First-principles data

Crystal & System & Functional & Mean atomic charge of Mg from Bader analysis [e] & Mean atomic charge of Zr from Bader analysis [e] & Mean atomic charge of O from Bader analysis [e] \\
\hline
polar o-ZrO₂ with 3.12% of the cations replaced by Mg and 1.56% of the O sites left vacant as compensation & stress-free, Zr₃₁MgO₆₃ SQS supercell, one configuration & r2SCAN+rVV10 & 1.77 & 2.69 & -1.35 \\
t-phase ZrO₂ (P42/nmc) with 3.12% Mg (cation-site basis) and 1.56% compensating O vacancies (O-site basis) & epitaxial constraint: polar phase (111), biaxial strain 0%, orientation of lowest energy for this phase, 1 SQS, Zr₃₁MgO₆₃ & r2SCAN+rVV10 & 1.77 & 2.69 & -1.35 \\